First-principles data

Q: What does r2SCAN+rVV10 give for monoclinic SnHf2CaS6 (C2/m)?
A: The elastic shear modulus is 31 GPa and the Young's modulus of elasticity is 76 GPa.

Task: estimate the r²SCAN result for tetragonal TaZr4N5 (I4/mmm).
Answer: elastic shear modulus 153 GPa and Young's modulus of elasticity 388 GPa